First-principles data

We ran r²SCAN on Lu₃InO in Pm-3m, #221 and found that its E_form is -1.4 eV per atom. We ran r2SCAN+rVV10 on B3 BeTe (110) with a cubic BeSe (100) overlayer and found that its work per unit area to separate the interface into two free surfaces is 0.417 J m⁻², its minimum distance across the interface d_min is 2.11 Å and its interface dipole potential is 1.17 eV. We ran r2SCAN+rVV10 with HSE06 band edges on Im-3m Ta(110) on Pmc21 AlGaN2(100) [wurtzite (11-20)], fit 2 (remark: this method failed a lab check: a barrier's change between two metals on one substrate) and found that its n-type SBH is 1.52 eV and its p-type SBH is 2.87 eV. When Pbcn Mo2C(010) on C2/c Ta2O5(110) is calculated with r2SCAN+rVV10 with HSE06 band edges (remark: this method failed a lab check: a barrier's change between two metals on one substrate), the n-type SBH is 0.839 eV and the p-type SBH is 3.85 eV.